First-principles data

Compound	Symmetry	Functional	Remark	Heat of formation [eV per atom]	experiment
PdMn₇	#225	DFT-LDA	doubtful	0.10	-
SrPdH₆	#166	PET-MAD-S 1.6 (machine-learned potential)	-	-0.26	-
RhIn₂	#225	PET-MAD-S 1.6 (machine-learned potential)	-	-0.41	-
BaSc₂AgZn	#107	HSE06 hybrid DFT	-	0.00	-
YZnIn₂	#123	DFT (PBEsol)	-	-0.43	-
ScAl₃B₈	#191	PET-OMAD-S (machine-learned potential)	-	-0.27	-
Ga3AlPAs3	Pmm2	r2SCAN meta-GGA	-	-0.52	-
ScBiAl₂O₆	#146	DFT-LDA	-	-3.02	-
ordered Hg₀.₂₅Zn₀.₇₅Te	#8	WC	-	-0.23	-
La₃CSn	#221	PET-MAD-S 1.6 (machine-learned potential)	-	-0.62	-
Sb₂SnSe₅	#1	SCAN+rVV10	-	-0.18	-
PbGe₂F₆	#12	DFT (PBEsol)	-	-2.15	-
NiPdIn₄	#123	DFT (PBEsol)	-	-0.28	-
Y2LaGaN	P4/mmm	OFR2	-	-1.03	-
trilithium arsenate	#121	HSE06 hybrid DFT	-	-1.99	Li3AsO4 (orthorhombic, Pmn21): formation enthalpy -1623.4 kJ/mol (298 K)
Sc₂InN₃	#11	WC	doubtful: it includes the strain energy of another functional's geometry	-1.53	-
Pd₂NiGa	#123	OFR2	-	-0.37	-
La₂Ag₂Al	#71	SevenNet-0 (machine-learned potential)	-	-0.34	-
KZnSO₄F	#15	BEEF-vdW	-	-1.83	-
BaGe2O5	P-1	DFT (PBEsol)	-	-2.08	-
MgCd4O5	I4/m	DFT-LDA	doubtful: it includes the strain energy of another functional's geometry	-1.61	-
YNiSiN	#129	DFT-LDA	-	-1.37	-
Hf₂Au₃Zn	#99	DFT-LDA	-	-0.45	-
Cu₈SeO₃	#216	r2SCAN meta-GGA	-	-0.25	-